Calculated properties

When Si on the Al site (Si_Al) in aluminium diboride in #191 (1 of 8 replaced) is calculated with r2SCAN+D3(BJ), the density of electronic states g(E) within roughly 0.4 eV on either side of the Fermi level is 0.123 states/eV per atom.

We ran hybrid DFT (HSE06) on Lu on the Au site (Lu_Au) in A15 Ta3Au (1 of 8 replaced) and found that its density of electronic states g(E) within roughly 0.4 eV on either side of the Fermi level is 0.799 states/eV per atom.

We ran AM05 on Ga substituting for Fe in Ba3Fe2InO9 in P-3m1 (1 in 4) and found that its density of electronic states g(E) within roughly 0.4 eV on either side of the Fermi level is 0.396 states/eV per atom, its spin polarisation in the vicinity of the Fermi level is -4.99 %, its total spin moment m_s of the cell is 9.688 μ_B and its maximum spin magnetic moment on a single atom is 2.390 μ_B.

When Mg3RuPd2Sn3 in P-62m is calculated with optB88-vdW, the density of electronic states g(E) within roughly 0.4 eV on either side of the Fermi level is 0.431 states/eV per atom.

We ran mTASK on a neutral Pt-on-S antisite (next to 3 Nb) in PtNb2S4Se2 in C2/m (27-atom cell) and found that its density of electronic states g(E) within roughly 0.4 eV on either side of the Fermi level is 0.119 states/eV per atom.

We ran HISS+SOC on HfMoGe in #62 and found that its density of electronic states g(E) within roughly 0.4 eV on either side of the Fermi level is 0.285 states/eV per atom.

We ran DFT (PBEsol) on Br on the Cl site (Br_Cl) in Cs2NbClI5 in #107 (1 of 4 replaced) and found that its density of electronic states g(E) within roughly 0.4 eV on either side of the Fermi level is 0.751 states/eV per atom.

When La2Ir4Sn3Sb in #115 is calculated with GAM, the density of electronic states g(E) within roughly 0.4 eV on either side of the Fermi level is 0.636 states/eV per atom.

We ran DFT (r2SCAN) on Fe on the Ir site (Fe_Ir) in Ir3Sn7 in #229 (1 of 12 replaced) and found that its density of electronic states g(E) within roughly 0.4 eV on either side of the Fermi level is 0.230 states/eV per atom.

We ran DFT (r2SCAN) on Si on the Ga site (Si_Ga) (4-fold site) in Ba2CuGa3Ge4 in #21 (1 of 9 replaced) and found that its density of electronic states g(E) within roughly 0.4 eV on either side of the Fermi level is 0.294 states/eV per atom.

We ran rSCAN on Mg2Pt3Si in #166 and found that its density of electronic states g(E) within roughly 0.4 eV on either side of the Fermi level is 0.249 states/eV per atom.

When In2Ag2Au2BiSb in Amm2 is calculated with DFT (PBEsol), the density of electronic states g(E) within roughly 0.4 eV on either side of the Fermi level is 0.383 states/eV per atom.